Simulation summary

According to LDA, phosphorus on the sulfur site (P$_{S}$) in MoSTe (Pnma) (1 in 8) has a calculated ε(lowest unoccupied) − ε(highest occupied) of 0.000 eV.